First-principles data

HSE06 predicts that a W_{Ta} center (site 2 of 2) in tetragonal Nb1 Ru6 Ta2 Ti3 in P4mm (1 in 4) has a density of states within about 0.4 eV of the Fermi energy of 0.579 states/eV per atom.
BEEF-vdW predicts that Si3CGe2 in Cm has a density of states within about 0.4 eV of the Fermi energy of 0.042 states/eV per atom.
r2SCAN+rVV10 predicts that monoclinic As1 Cd1 Pb1 Sb1 in Cc has a density of states within about 0.4 eV of the Fermi energy of 0.127 states/eV per atom.
HISS gives Ge substituting for B (site 1 of 4) in Al3B4N6As in R3m (6.25% Ge) a density of states within about 0.4 eV of the Fermi energy of 0.050 states/eV per atom.